Calculations on TiSi3TaC5 (space group P3m1) with LAK (remark: doubtful: it includes the strain energy of another functional's geometry) yield a formation energy of -0.16 eV/atom.
Calculations on In2BNAs2 (space group Imm2) with DFT-PBEsol yield a formation energy of 0.04 eV/atom.
With OFR2, we obtain for Ga₂NiCo₄Ir (space group R3̄m) (remark: doubtful: it includes the strain energy of another functional's geometry) a formation energy of -0.06 eV/atom.
Calculations on Co4Pt5In (space group P4/mmm) with DFT-PBEsol yield a formation energy of -0.07 eV/atom.